First-principles data

## underdense amorphous InGaZnO4 of density 4.75 g/cm³, O atom (neighbours Zn at 1.86 Å (which has 4 O), In at 2.11 Å (5 O), In at 2.17 Å (3 O); 2.92 Å from the defect) at an O vacancy holding one H (charge -1; as H on metal; the missing O was bonded to 2 In, 1 Ga and 1 Zn; nearest metals Zn at 2.1 Å, Ga at 2.2 Å, In at 2.6 Å, Ga at 3.2 Å and In at 3.2 Å)
HSE06 on r2SCAN geometries results
remark: such values missed their lab check; a learned potential made the glass; it may ionize in a larger cell; metals trap two of the electrons, and in HSE06 such forms are almost never as stable as charge +1; includes a lasting rearrangement of the glass
quadrupole coupling C_Q of ¹⁷O: 4.65 MHz
field-gradient asymmetry η: 0.07